First-principles data

r²SCAN gives Al3B in P-3m1 a calculated E_gap of 0.00 eV. r2SCANh predicts that trigonal Ba₅Ta₄O₁₅ in P3̄m1 has a calculated E_gap of 4.45 eV. Experiment gives Ba5Ta4O15 (P-3m1) a band gap of 3.9 eV (layered perovskite type, powder). r²SCAN predicts that tetragonal GdMnNi₂Sb₂ in I4̄2d has a calculated E_gap of 0.00 eV. DD-r2SCANH with spin-orbit coupling gives Ga3Si2As3 in R3m a calculated E_gap of 0.81 eV.